Simulation summary

## Ni7Cu2 [P-62m], (10-10) surface, 11.7 Å film
DFT (PBEsol) results
mean nearest-neighbour (NN) spacing: 2.367 Å
geometric slab thickness excluding atomic radii: 9.946 Å
shortest interatomic distance: 2.334 Å

## (11-20)-oriented trigonal TaTi2SiC4 surface [P3m1, trigonal], 4.9 Å film
r2SCAN meta-GGA results
mean nearest-neighbour (NN) spacing: 1.921 Å
geometric slab thickness excluding atomic radii: 3.458 Å
shortest interatomic distance: 1.787 Å

## Ga4N3P [R3m], (11-20) surface, 8.3 Å film
r2SCAN meta-GGA results
mean nearest-neighbour (NN) spacing: 1.960 Å
geometric slab thickness excluding atomic radii: 8.157 Å
shortest interatomic distance: 1.844 Å

## (100)-oriented tetragonal ScRu4Sn3 surface [I4/mmm, tetragonal], 9.0 Å film
r2SCAN meta-GGA results
mean nearest-neighbour (NN) spacing: 2.682 Å
geometric slab thickness excluding atomic radii: 7.170 Å
shortest interatomic distance: 2.605 Å

## (001)-oriented cubic Mo3Pd2N surface [P4132, cubic], 10.2 Å film
r2SCAN meta-GGA results
mean nearest-neighbour (NN) spacing: 2.231 Å
geometric slab thickness excluding atomic radii: 9.555 Å
shortest interatomic distance: 1.926 Å

## (11-20)-oriented rhombohedral FeCo5Pd surface [R3m, rhombohedral], 5.1 Å film
DFT (PBEsol) results
mean nearest-neighbour (NN) spacing: 2.358 Å
geometric slab thickness excluding atomic radii: 4.219 Å
shortest interatomic distance: 2.300 Å

## Sr2Ag2In, thin film exposing the (101) face, about 9 Å thick (on the ordered crystal's own axes), with Ba for the outermost Sr
DFT (PBEsol) results
mean nearest-neighbour (NN) spacing: 2.934 Å
thickness excluding van der Waals radii: 9.253 Å
substituent–host nearest-neighbor distance in the film: 3.071 Å

## (010)-oriented orthorhombic HfAu5 surface [Cmmm, orthorhombic], 18.1 Å film
r2SCAN meta-GGA results
mean nearest-neighbour (NN) spacing: 2.831 Å
geometric slab thickness excluding atomic radii: 16.14 Å
shortest interatomic distance: 2.797 Å

## (101)-oriented tetragonal Au5Zn4Ge surface [P4/mmm, tetragonal], 9.4 Å film
DFT (PBEsol) results
mean nearest-neighbour (NN) spacing: 2.630 Å
geometric slab thickness excluding atomic radii: 8.460 Å
shortest interatomic distance: 2.557 Å

## Pb3SSe2 [P-3m1], (11-20) surface, 4.3 Å film
r2SCAN meta-GGA results
mean nearest-neighbour (NN) spacing: 2.772 Å
geometric slab thickness excluding atomic radii: 2.074 Å
shortest interatomic distance: 2.714 Å

## (100)-oriented orthorhombic CuAsSe surface [Pnma, orthorhombic], 11.6 Å film
r2SCAN meta-GGA results
mean nearest-neighbour (NN) spacing: 2.344 Å
geometric slab thickness excluding atomic radii: 9.919 Å
shortest interatomic distance: 2.311 Å

## AgInTiS3, thin film exposing the (010) face, about 8 Å thick (on the ordered crystal's own axes), with Tl for the outermost In
DFT (PBEsol) results
mean nearest-neighbour (NN) spacing: 2.473 Å
thickness excluding van der Waals radii: 6.242 Å
substituent–host nearest-neighbor distance in the film: 2.897 Å

## Co2Cu2Al [I4/mmm], (101) surface, 8.2 Å film
DFT (PBEsol) results
mean nearest-neighbour (NN) spacing: 2.365 Å
geometric slab thickness excluding atomic radii: 7.010 Å
shortest interatomic distance: 2.221 Å

## (100)-oriented tetragonal Cs2CuAuCl2Br4 surface [I4/mmm, tetragonal], 14.9 Å film
HSE06 hybrid DFT results
mean nearest-neighbour (NN) spacing: 2.617 Å
geometric slab thickness excluding atomic radii: 15.21 Å
shortest interatomic distance: 2.125 Å

## MgScGa [Pnma], (100) surface, 13.0 Å film
r2SCAN meta-GGA results
mean nearest-neighbour (NN) spacing: 2.747 Å
geometric slab thickness excluding atomic radii: 12.70 Å
shortest interatomic distance: 2.683 Å

## (010)-oriented orthorhombic AgSbSe surface [Pnma, orthorhombic], 4.3 Å film
r2SCAN meta-GGA results
mean nearest-neighbour (NN) spacing: 2.546 Å
geometric slab thickness excluding atomic radii: 2.742 Å
shortest interatomic distance: 2.529 Å

## (110)-oriented cubic ZrRuFeSn surface [F-43m, cubic], 8.9 Å film
r2SCAN meta-GGA results
mean nearest-neighbour (NN) spacing: 2.668 Å
geometric slab thickness excluding atomic radii: 7.250 Å
shortest interatomic distance: 2.585 Å

## (100)-oriented tetragonal SrCu2AsSb surface [P4/nmm, tetragonal], 6.6 Å film
r2SCAN meta-GGA results
mean nearest-neighbour (NN) spacing: 2.655 Å
geometric slab thickness excluding atomic radii: 4.840 Å
shortest interatomic distance: 2.441 Å

## La6Ag5Al, thin film exposing the (010) face, about 8 Å thick ({110} on the underlying cubic axes), with Mg for the outermost Ag
DFT (PBEsol) results
mean nearest-neighbour (NN) spacing: 3.206 Å
thickness excluding van der Waals radii: 5.901 Å
substituent–host nearest-neighbor distance in the film: 3.251 Å

## (11-20)-oriented rhombohedral MgScS2 surface [R-3m, rhombohedral], 3.6 Å film
r2SCAN meta-GGA results
mean nearest-neighbour (NN) spacing: 2.423 Å
geometric slab thickness excluding atomic radii: 2.096 Å
shortest interatomic distance: 2.414 Å

## trigonal TiHf2S6 [P-31m, trigonal], freestanding sheet, 2 layers
r²SCAN+rVV10 results
mean nearest-neighbour (NN) spacing: 2.465 Å
thickness excluding van der Waals radii: 8.706 Å
mean layer spacing: 5.856 Å

## (110)-oriented tetragonal Ti2Al3 surface [P4/m, tetragonal], 13.3 Å film
r2SCAN meta-GGA results
mean nearest-neighbour (NN) spacing: 2.722 Å
geometric slab thickness excluding atomic radii: 12.38 Å
shortest interatomic distance: 2.680 Å

## (010)-oriented monoclinic La3Ni4Ga2 surface [C2/m, monoclinic], 8.4 Å film
r2SCAN meta-GGA results
mean nearest-neighbour (NN) spacing: 2.534 Å
geometric slab thickness excluding atomic radii: 6.711 Å
shortest interatomic distance: 2.360 Å

## (100)-oriented tetragonal K2NiCl4 surface [I4/mmm, tetragonal], 11.8 Å film
r2SCAN meta-GGA results
mean nearest-neighbour (NN) spacing: 2.600 Å
geometric slab thickness excluding atomic radii: 10.18 Å
shortest interatomic distance: 2.321 Å